DFT results

According to PBE0-D3(BJ) on r2SCAN+rVV10 geometries, the reaction B-O + HCl → B-Cl + H-O of one molecule with one B-O bond in BPSG with an atomic ratio B:P:Si = 3:2:14 (modeled as Si₂₈B₆P₄O₇₅) (at one 1.35 Å bond selected for low product energy, attacked B coordinated by 3 O, leaving O by 1 B and 1 Si, B–O–Si angle 134°) (remark: not checked against measurements; the glass is a bond-switching model) has an initial-state energy (molecule next to the bond) referenced to the free gas and the bare glass of 0.00 eV.
According to transition-state theory on rev-vdW-DF2//r2SCAN+rVV10, HfCl4 adsorbed on (101)-oriented α-cristobalite SiO₂ with surface Si–H species at an areal density of 4.9 nm⁻² (1.63 nm² periodic slab, gas held at 10 Pa) (remark: not checked against measurements) has a log10 of the equilibrium fractional coverage by the intact molecule at 250 °C, ignoring reactions of -9.9.
According to r2SCAN+rVV10//rev-vdW-DF2, the reaction SiClN(CH3)2* → SiN(CH3)2* + Cl* on Si-terminated TaSi2(10-12) (remark: not checked against measurements) has a ΔE_rxn (species adsorbed separately) of -0.17 eV.
At the r2SCAN+rVV10 level, a surface Zn atom (bonded to 3 O, and to O of the adsorbate; 1.2 Å below the adsorbate-free surface's top heavy atom) beside reacted EtOH (split into C2H5O (on Zn) and H (on O)) on hydroxylated wurtzite ZnO(0001), with 5.6 bridging OH per nm² (coverage 0.92 per nm²) (remark: the slab has an unscreened polarization field; other products may be lower) shows a Zn-O bond length (min) of 1.98 Å, a longest Zn–O bond of 2.03 Å and a substrate–adsorbate bond distance d(Zn–O) of 1.96 Å.